DFT results

| Crystal | Case | Theory | Remark | Result |
|---|---|---|---|---|
| amorphous In-Ga mixed oxide with a molar In-to-Ga ratio of 1:1 | O atom (bonded to 2 In and 1 Ga; 3.29 Å from the defect) at an O vacancy holding one H (charge +1; as H on metal; the missing O was bonded to 3 In and 1 Ga; nearest metals Ga at 1.9 Å, In at 2.3 Å, In at 2.6 Å, In at 2.7 Å and Ga at 3.6 Å) | LAK on r2SCAN geometries | such values missed their lab check; a learned potential made the glass | ¹⁷O quadrupolar coupling constant C_Q 1.61 MHz |
| amorphous In-Zn oxide (In:Zn = 5:1) | O atom (bonded to 3 In and 1 Zn; 3.47 Å from the defect) at two interstitial H from a split H2 (charge 0; as one H on metal and a hydroxyl; the metals nearest to either H are In at 1.8 Å, Zn at 2.3 Å, Zn at 2.4 Å, In at 2.8 Å and In at 2.8 Å) | r2SCAN meta-GGA | such values missed their lab check; a learned potential made the glass; the sign means little, as η is near 1 | ¹⁷O quadrupolar coupling constant C_Q -1.32 MHz; EFG asymmetry parameter η 1 |
| amorphous Ga-Zn mixed oxide with a molar Ga-to-Zn ratio of 5:1 | O atom (bonded to 3 Ga and 1 Zn; 3.28 Å from the defect) at interstitial H (charge -1; as H on metal; nearest metals Ga at 1.6 Å, Zn at 2.0 Å, Ga at 3.1 Å, Zn at 3.1 Å and Zn at 3.2 Å) | r2SCAN meta-GGA | such values missed their lab check; a learned potential made the glass; usually not the lowest form at this charge; includes a lasting rearrangement of the glass; the sign means little, as η is near 1 | ¹⁷O quadrupolar coupling constant C_Q 2.93 MHz; EFG asymmetry parameter η 0.92 |
| amorphous Ga-Zn mixed oxide with a molar Ga-to-Zn ratio of 2:1 | O atom (of a hydroxyl; neighbours Ga at 1.99 Å (which has 5 O), Ga at 2.01 Å (5 O); H at 0.966 Å; 0.97 Å from the defect) at interstitial H (charge -1; as a hydroxyl; nearest metals Ga at 2.5 Å, Ga at 2.5 Å, Ga at 2.6 Å, Ga at 3.0 Å and Ga at 3.1 Å) | LAK on r2SCAN geometries | such values missed their lab check; a learned potential made the glass; metals trap two of the electrons; includes a lasting rearrangement of the glass | ¹⁷O quadrupolar coupling constant C_Q -7.34 MHz; EFG asymmetry parameter η 0.35 |
| amorphous In-Zn mixed oxide with a molar In-to-Zn ratio of 1:1 | O atom (bonded to 4 Zn at 1.94 to 2.03 Å), non-defective cell, melt-quench realization 6 | LAK on r2SCAN geometries | such values missed their lab check; a learned potential made the glass | ¹⁷O quadrupolar coupling constant C_Q 2.66 MHz |
| a-In–Ga–Zn–O with cation ratio In:Ga:Zn = 1:4:1 | O atom (bonded to 1 In and 2 Ga; 3.49 Å from the defect) at an O vacancy holding one H (charge -1; as H on metal; the missing O was bonded to 2 Ga and 1 Zn; nearest metals Zn at 1.6 Å, Ga at 1.7 Å, Ga at 1.9 Å, Ga at 3.2 Å and Ga at 3.2 Å) | r2SCAN meta-GGA | such values missed their lab check; a learned potential made the glass; metals trap two of the electrons, and in HSE06 such forms are almost never as stable as charge +1 | ¹⁷O quadrupolar coupling constant C_Q 4.26 MHz; EFG asymmetry parameter η 0.43 |
| amorphous In-Ga mixed oxide with a molar In-to-Ga ratio of 1:5 | O atom (bonded to 3 Ga; 3.68 Å from the defect) at an O vacancy with one H 2.9 Å away (charge -1; as H on metal; the missing O was bonded to 4 Ga; the metals nearest to the vacant site are Ga at 1.4 Å, Ga at 1.5 Å, Ga at 2.4 Å, Ga at 3.5 Å and Ga at 3.8 Å) | r2SCAN meta-GGA | such values missed their lab check; a learned potential made the glass; metals trap two of the electrons, and in HSE06 such forms are almost never as stable as charge +1 | ¹⁷O quadrupolar coupling constant C_Q 6.64 MHz; EFG asymmetry parameter η 0.29 |
| amorphous In-Ga-Zn oxide (In:Ga:Zn = 3:2:1) | O atom (bonded to 2 In, 1 Ga and 1 Zn; 3.06 Å from the defect) at an O vacancy holding one H (charge -1; as H on metal; the missing O was bonded to 2 In and 2 Ga; nearest metals Ga at 1.6 Å, Ga at 1.7 Å, In at 2.5 Å, In at 2.9 Å and In at 3.5 Å) | HSE06 on r2SCAN geometries | such values missed their lab check; a learned potential made the glass; metals trap two of the electrons, and in HSE06 such forms are almost never as stable as charge +1; includes a lasting rearrangement of the glass | ¹⁷O quadrupolar coupling constant C_Q -2.71 MHz |
| amorphous In-Zn mixed oxide with a molar In-to-Zn ratio of 2:1 | O atom (bonded to 3 In; 3.09 Å from the defect) at interstitial H (charge +1; as a hydroxyl; nearest metals In at 2.6 Å, In at 2.6 Å, In at 2.9 Å, In at 3.4 Å and In at 3.5 Å) | HSE06 on r2SCAN geometries | such values missed their lab check; a learned potential made the glass; the sign means little, as η is near 1 | ¹⁷O quadrupolar coupling constant C_Q -2.09 MHz |
| amorphous In-Ga mixed oxide with a molar In-to-Ga ratio of 1:2 | O atom (neighbours Ga at 1.84 Å (which has 4 O), Ga at 1.90 Å (5 O), Ga at 1.98 Å (5 O); 2.42 Å from the defect) at an O vacancy with two H 3.5 and 4.1 Å away (charge 0; as two H on metals; the missing O was bonded to 1 In and 2 Ga; the metals nearest to the vacant site are Ga at 2.0 Å, In at 2.0 Å, Ga at 2.3 Å, In at 3.0 Å and In at 3.5 Å) | LAK on r2SCAN geometries | such values missed their lab check; a learned potential made the glass | ¹⁷O quadrupolar coupling constant C_Q 4.82 MHz; EFG asymmetry parameter η 0.47 |
| a-In–Ga–Zn–O with cation ratio In:Ga:Zn = 1:3:6 | O atom (bonded to 1 Ga and 3 Zn; 3.09 Å from the defect) (the lower in coupling of 2 such) at an O vacancy (charge 0; the missing O was bonded to 1 Ga and 3 Zn; nearest metals Zn at 1.4 Å, Ga at 1.6 Å, Zn at 2.4 Å, Zn at 2.6 Å and Zn at 3.3 Å) | HSE06 on r2SCAN geometries | such values missed their lab check; a learned potential made the glass; includes a lasting rearrangement of the glass | ¹⁷O quadrupolar coupling constant C_Q -2.00 MHz |
| a-In–Ga–Zn–O with cation ratio In:Ga:Zn = 1:1:2 | O atom (bonded to 3 In and 1 Zn; 3.48 Å from the defect) at an O vacancy holding one H (charge -1; as H on metal; the missing O was bonded to 1 In, 1 Ga and 2 Zn; nearest metals In at 2.0 Å, Zn at 2.0 Å, Zn at 2.1 Å, Ga at 2.2 Å and Zn at 3.4 Å) | LAK on r2SCAN geometries | such values missed their lab check; a learned potential made the glass; metals trap two of the electrons, and in HSE06 such forms are almost never as stable as charge +1 | ¹⁷O quadrupolar coupling constant C_Q 1.10 MHz |
| amorphous Ga-Zn mixed oxide with a molar Ga-to-Zn ratio of 1:1 | O atom (bonded to 1 Ga and 2 Zn; 2.51 Å from the defect) at an O vacancy holding two H (charge 0; as two H on metals; the missing O was bonded to 2 Ga and 1 Zn; nearest metals Ga at 1.7 Å, Ga at 2.0 Å, Zn at 2.4 Å, Zn at 3.0 Å and Zn at 3.3 Å) | r2SCAN meta-GGA | such values missed their lab check; a learned potential made the glass | ¹⁷O quadrupolar coupling constant C_Q 4.99 MHz; EFG asymmetry parameter η 0.30 |
| amorphous In-Ga oxide (In:Ga = 2:1) | O atom (bonded to 3 In; 1.67 Å from the defect) at interstitial H (charge +1; as a hydroxyl; nearest metals In at 2.3 Å, In at 2.6 Å, In at 2.7 Å, In at 2.7 Å and Ga at 3.0 Å) | HSE06 on r2SCAN geometries | such values missed their lab check; a learned potential made the glass | ¹⁷O quadrupolar coupling constant C_Q 4.75 MHz |
| a-In–Ga–Zn–O with cation ratio In:Ga:Zn = 3:1:1 | O atom (bonded to 1 In, 1 Ga and 1 Zn; 3.53 Å from the defect) at interstitial H (charge +1; as a hydroxyl; nearest metals Ga at 2.4 Å, In at 2.6 Å, Ga at 2.6 Å, In at 2.9 Å and In at 2.9 Å) | r2SCAN meta-GGA | such values missed their lab check; a learned potential made the glass | ¹⁷O quadrupolar coupling constant C_Q 3.98 MHz; EFG asymmetry parameter η 0.49 |
| amorphous Ga-Zn oxide (Ga:Zn = 1:2) | O atom (neighbours Ga at 1.77 Å (which has 3 O), Zn at 1.98 Å (4 O), Zn at 2.04 Å (4 O); 3.35 Å from the defect) at an O vacancy (charge +2; the missing O was bonded to 1 Ga and 2 Zn; nearest metals Zn at 1.7 Å, Ga at 2.6 Å, Zn at 3.1 Å, Zn at 3.2 Å and Ga at 3.3 Å) | r2SCAN meta-GGA | such values missed their lab check; a learned potential made the glass | ¹⁷O quadrupolar coupling constant C_Q 6.02 MHz; EFG asymmetry parameter η 0.26 |
| a-In–Ga–Zn–O with cation ratio In:Ga:Zn = 1:3:2 | O atom (bonded to 2 In and 1 Ga; 2.67 Å from the defect) at an O vacancy (charge +2; the missing O was bonded to 2 In and 1 Ga; nearest metals In at 2.2 Å, Ga at 2.8 Å, In at 3.0 Å, Zn at 3.2 Å and Ga at 3.3 Å) | LAK on r2SCAN geometries | such values missed their lab check; a learned potential made the glass; the sign means little, as η is near 1 | ¹⁷O quadrupolar coupling constant C_Q -2.35 MHz |
| a-In–Ga–Zn–O with cation ratio In:Ga:Zn = 1:2:1 | O atom (bonded to 1 In, 1 Ga and 1 Zn; 3.37 Å from the defect) at interstitial H (charge -1; as a hydroxyl; nearest metals Ga at 2.2 Å, Zn at 2.4 Å, Zn at 2.5 Å, Ga at 2.5 Å and Zn at 2.6 Å) | LAK on r2SCAN geometries | such values missed their lab check; a learned potential made the glass; metals trap two of the electrons, and in HSE06 such forms are almost never as stable as charge +1; includes a lasting rearrangement of the glass | ¹⁷O quadrupolar coupling constant C_Q 5.12 MHz |
| a-In–Ga–Zn–O with cation ratio In:Ga:Zn = 2:3:1 | O atom (bonded to 2 In and 1 Ga; to 2 In and 2 Ga without the defect; 1.95 Å from the defect) at an O vacancy (charge +2; the missing O was bonded to 1 In and 2 Ga; nearest metals In at 2.0 Å, Ga at 2.3 Å, Ga at 2.5 Å, Ga at 3.5 Å and Ga at 3.7 Å) | LAK on r2SCAN geometries | such values missed their lab check; a learned potential made the glass; includes a lasting rearrangement of the glass | ¹⁷O quadrupolar coupling constant C_Q 5.80 MHz |
| amorphous In-Ga-Zn oxide (In:Ga:Zn = 10:1:1) | O atom (neighbours In at 2.12 Å (which has 5 O), Ga at 2.12 Å (5 O), In at 2.24 Å (5 O), In at 2.29 Å (6 O); 2.77 Å from the defect) at interstitial H (charge -1; as H on metal; nearest metals In at 1.8 Å, In at 2.6 Å, In at 2.9 Å, In at 3.0 Å and In at 3.1 Å) | r2SCAN meta-GGA | such values missed their lab check; a learned potential made the glass; the structure isn't a minimum in HSE06; usually not the lowest form at this charge | ¹⁷O quadrupolar coupling constant C_Q 1.24 MHz; EFG asymmetry parameter η 0.36 |
| amorphous In2O3 | O atom (bonded to 4 In; 2.73 Å from the defect) at an O vacancy (charge +2; the missing O was bonded to 3 In; nearest metals In at 2.2 Å, In at 2.4 Å, In at 2.6 Å, In at 3.0 Å and In at 3.4 Å) | LAK on r2SCAN geometries | such values missed their lab check; a learned potential made the glass | ¹⁷O quadrupolar coupling constant C_Q 1.61 MHz |
| amorphous In-Ga-Zn oxide (In:Ga:Zn = 2:1:2) | O atom (bonded to 2 Ga and 2 Zn; 3.02 Å from the defect) at interstitial H (charge +1; as a hydroxyl; nearest metals Ga at 2.4 Å, Zn at 2.4 Å, Ga at 2.9 Å, Zn at 3.0 Å and In at 3.3 Å) | r2SCAN meta-GGA | such values missed their lab check; a learned potential made the glass | ¹⁷O quadrupolar coupling constant C_Q -3.68 MHz; EFG asymmetry parameter η 0.52 |
| amorphous In-Ga mixed oxide with a molar In-to-Ga ratio of 3:1 | O atom (bonded to 3 In and 1 Ga at 1.89 to 2.36 Å), non-defective cell, melt-quench realization 8 | r2SCAN with semicore states | such values missed their lab check; a learned potential made the glass | ¹⁷O quadrupolar coupling constant C_Q -2.16 MHz |
| amorphous Ga2O3 | O atom (bonded to 3 Ga at 1.82 to 1.93 Å), defect-free, quenched sample 6 | LAK on r2SCAN geometries | such values missed their lab check; a learned potential made the glass | ¹⁷O quadrupolar coupling constant C_Q 5.71 MHz |
| amorphous In-Zn mixed oxide with a molar In-to-Zn ratio of 1:5 | O atom (bonded to 1 In and 3 Zn at 1.98 to 2.13 Å) (the higher in coupling of 2 such), non-defective cell, melt-quench realization 6 | LAK on r2SCAN geometries | such values missed their lab check; a learned potential made the glass | ¹⁷O quadrupolar coupling constant C_Q 3.06 MHz |
| a-In–Ga–Zn–O with cation ratio In:Ga:Zn = 2:1:3 | O atom (bonded to 2 In and 2 Zn; 3.36 Å from the defect) at an O vacancy (charge +2; the missing O was bonded to 3 In and 1 Zn; nearest metals In at 2.2 Å, Zn at 2.4 Å, In at 2.4 Å, In at 2.5 Å and Zn at 2.8 Å) | r2SCAN meta-GGA | such values missed their lab check; a learned potential made the glass | ¹⁷O quadrupolar coupling constant C_Q -2.09 MHz; EFG asymmetry parameter η 0.31 |
| amorphous In-Zn mixed oxide with a molar In-to-Zn ratio of 1:3 | O atom (bonded to 1 In and 3 Zn; 2.93 Å from the defect) at an O vacancy (charge +2; the missing O was bonded to 1 In and 3 Zn; nearest metals Zn at 2.1 Å, Zn at 2.1 Å, In at 2.5 Å, Zn at 2.8 Å and In at 3.3 Å) | LAK on r2SCAN geometries | such values missed their lab check; a learned potential made the glass | ¹⁷O quadrupolar coupling constant C_Q -2.63 MHz |
| amorphous In-Zn mixed oxide with a molar In-to-Zn ratio of 1:2 | O atom (bonded to 1 In and 3 Zn; 3.23 Å from the defect) at an O vacancy holding one H (charge -1; as H on metal; the missing O was bonded to 4 Zn; nearest metals Zn at 1.7 Å, Zn at 1.7 Å, Zn at 1.9 Å, Zn at 2.3 Å and Zn at 3.2 Å) | HSE06 on r2SCAN geometries | such values missed their lab check; a learned potential made the glass; it may ionize in a larger cell; metals trap two of the electrons, and in HSE06 such forms are almost never as stable as charge +1 | ¹⁷O quadrupolar coupling constant C_Q 3.59 MHz |